DFT results

Compound  Symmetry  System  Theory  Remark  Substitutional energy [eV]
MgMoRh₂  No. 123  In_Mg center, 1 of 8 replaced  rev-vdW-DF2  doubtful: it includes the strain energy of another functional's geometry  -0.63
La4Ti3O12  R-3  Sc substituting for Ti (site 2 of 2), 1 in 6  r2SCAN+D3(BJ)-ATM  -  2.20
Pd₂AgCu₅  No. 139  Ga_Cu center (next to 2 Ag, 6 Cu and 4 Pd), 1 of 20 replaced  PET-MAD-S 1.6 (machine-learned potential)  -  -0.98
LaRhNiSi₂  No. 119  Al_Ni center, 1 of 5 replaced  PBEsol  -  0.21
Co9AgCu2  C2/m  Pt substituting for Cu, 1 in 8  r2SCAN  -  -0.64
MgPt₇Ge₂Bi₂  No. 69  Ga_Ge center, 1 of 4 replaced  PBEsol  -  0.32
NbNi₂Zn₃  No. 123  Pt_Ni center, 1 of 8 replaced  MS-B86bl  doubtful: it includes the strain energy of another functional's geometry  -0.63
TiPdTe₄  No. 164  Pb_Ti center, 1 of 4 replaced  MACE-MPA-0 (machine-learned potential)  doubtful: it includes the strain energy of another functional's geometry  1.78
CaCo6As4  P-6m2  Fe substituting for Co (11-fold site), 1 in 18  HSE06  doubtful: it includes the strain energy of another functional's geometry  -8.12
Chevrel-phase Mo₃Te₄  -  S_Te center (3-fold site), 1 of 16 replaced  PBEsol  -  -0.73
In₂SnBi₂  No. 12  Tl_In center (2-fold site), 1 of 12 replaced  r2SCAN  -  -0.09
15R-SiC  R3m  Ge substituting for Si (site 5 of 5), 1 in 35  r2SCAN  -  1.38
K₂HfTeO₆  No. 225  Nb_Hf center, 1 of 4 replaced  HSE06  doubtful: it includes the strain energy of another functional's geometry  3.95
HfSe  No. 109  Bi_Hf center, 1 of 18 replaced  r2SCAN+rVV10  doubtful: it includes the strain energy of another functional's geometry  4.29
L12 NbIr₃  -  Ti_Ir center, 1 of 24 replaced  MACE-MPA-0 (machine-learned potential)  -  0.42
CaSc₂Zn₉  No. 12  Al_Zn center (site 2 of 3), 1 of 27 replaced  PET-OMat-S (machine-learned potential)  -  0.01
4H-SnS₂  No. 186  Y_Sn center, 1 of 8 replaced  r2SCAN+rVV10  -  -2.53
La₃Co₂Ge₄  No. 12  Bi_Ge center (3-fold site), 1 of 12 replaced  r2SCAN  -  0.81
Ba2LaTaO6  R-3  Te substituting for Ta, 1 in 4  r2SCAN+rVV10  doubtful: it includes the strain energy of another functional's geometry  7.93
MnRh2S4  I41/amd  Pt substituting for Rh, 1 in 8  r2SCAN+rVV10  -  1.06
thortveitite-type In₂Si₂O₇  -  Y_In center, 1 of 8 replaced  SG4  doubtful: it includes the strain energy of another functional's geometry  -5.31
Fe₂Ge  No. 189  Al_Fe center (12-fold site), 1 of 18 replaced  PET-OMat-S (machine-learned potential)  -  0.20
Hg₂ZnTe₃  No. 156  Sb_Hg center (site 1 of 2), 1 of 8 replaced  PET-OMat-S (machine-learned potential)  -  0.98
Rh2In9  P21/c  Co substituting for Rh, 1 in 8  SOGGA  doubtful: it includes the strain energy of another functional's geometry  1.19
delafossite PtCoO₂  -  Al_Pt center, 1 of 7 replaced  OFR2  doubtful: it includes the strain energy of another functional's geometry  -2.69
RbNbCl6  R-3m  S substituting for Cl, 1 in 24  r2SCAN  doubtful: it includes the strain energy of another functional's geometry  2.59
HfRuCoAl  No. 216  Ga_Al center, 1 of 8 replaced  r2SCAN+SOC  -  0.54
Ni2Cu3Al3  P-62m  Zn substituting for Al, 1 in 9  r2SCAN  -  0.75
Si₂CN₄  No. 7  Se_Si center, 1 of 8 replaced  WC  doubtful: it includes the strain energy of another functional's geometry  6.42
Ba₂Pd₆AlAs  No. 166  Ga_Al center, 1 of 4 replaced  vdW-DF2  doubtful: it includes the strain energy of another functional's geometry  0.66
Ta₂Si  No. 140  Mo_Ta center, 1 of 16 replaced  optB88-vdW  doubtful: it includes the strain energy of another functional's geometry  0.40
LaTaO₄  No. 36  Y_Ta center, 1 of 4 replaced  r2SCAN  -  3.22